Simulation summary

crystal  symmetry  system  functional  theoretical minimum direct band gap [eV]  measured
rocksalt AgCl(001) slab  Fm-3m, #225  8.4 Å thick film  DFT (PBE)  2.511  bulk AgCl (Fm-3m): smallest direct gap = 5.15 eV (single crystal, direct transition at zone centre)